Q: What does scalar-relativistic r²SCAN give for the isolated neutral Ca–Fe diatomic system (lowest electronic state found, positive when Fe carries the partial positive charge)?
A: The net electric dipole at a pair distance of 0.5 Å is -0.28 D, the net electric dipole at a pair distance of 0.6 Å is -4.21 D, the net electric dipole at a pair distance of 0.7 Å is -3.51 D, the net electric dipole at a pair distance of 0.8 Å is -0.40 D, the net electric dipole at a pair distance of 0.9 Å is 1.43 D and the net electric dipole at a pair distance of 1 Å is 1.51 D.

Q: What does DD-r²SCAN give for Cr on the Ga site (Cr_Ga) in InGaZnO4 [No. 10] (cation-ordered cell, minimum-energy defect configuration for every charge state) (remark: not checked against measurements)?
A: The ε(0/+) − Ev is 2.27 eV, the pressure coefficient of ε(+1/0) − EV is 1 meV/GPa and the pressure coefficient of EC − ε(+1/0) is 22 meV/GPa.

Q: What does r²SCAN-D4//ωB97X-D3(BJ) give for the gas-phase dissociative electron attachment e⁻ + AsH2(SMe) → AsH2⁻ + SMe (remark: not checked against measurements)?
A: The thermodynamic threshold (T = 0 K) is 1.20 eV.

Task: estimate the r²SCAN+rVV10//rev-vdW-DF2 result for CHCO adsorbed on Rh(211) (remark: the same calculation in rev-vdW-DF2 missed its lab check; the slab's lower magnetic state isn't used).
Answer: formation energy E_f with respect to gaseous CH4, H2O and H2 2.02 eV

Task: estimate the r2SCAN result for NiSi [Pnma] (MnP-type structure, axes b < a < c, in tension along [101], other stresses relaxed).
Answer: energy relative to the unstrained structure at 1% tensile strain 0.6 meV/atom, energy relative to the unstrained structure at 2.5% tensile strain 4.0 meV/atom, energy relative to the unstrained structure at 3.1% tensile strain 6.2 meV/atom and energy relative to the unstrained structure at 3.8% tensile strain 8.9 meV/atom

Task: estimate the PBEsol + non-self-consistent spin-orbit coupling result for a freestanding 0.39-nm-thick (100)-oriented thin film of Pt [No. 225] (2-atomic-layer-thick film).
Answer: density of states at the Fermi level 1.79 states/(eV atom)

Task: estimate the r²SCAN+rVV10 result for the ligand transfer F* + Ga(CH3)3 → CH3* + GaF(CH3)2, which hands CH3 to a top Al atom (originally bonded to 3 O and 3 F) on F-terminated α-Al2O3(0001) (15.3 F/nm²) (surface unit cell of 1.37 nm²).
Answer: interatomic C-Al distance in the activated complex (bond made by the reaction) 2.14 Å, interatomic Ga-F distance in the activated complex (bond made by the reaction) 2.29 Å, gallium-carbon distance in the transition-state geometry, for the bond that breaks 2.16 Å, fluorine-aluminum distance in the transition-state geometry, for the bond that breaks 1.73 Å and lower bound on ν‡, the imaginary frequency at the saddle point 85 cm-1

Task: estimate the RPBE on rescaled PBEsol geometries result for a freestanding 1.39-nm-thick (0001)-oriented thin film of Co [No. 194] (7-atomic-layer-thick film).
Answer: maximum magnetic moment per atomic site 1.76 Bohr magnetons, lowest signed atom-resolved magnetic moment (positive along the largest moment) 1.66 Bohr magnetons and sum of local magnetic moments per 7-atom cell 11.88 Bohr magnetons